DFT results

Within Stillinger-Weber (force field), CdHg3Te4 in P-43m is found to have an atomic volume of 34 Å^3/atom.
Within LDA, FePdAs2Se2 in P21 is found to have an atomic volume of 17 Å^3/atom.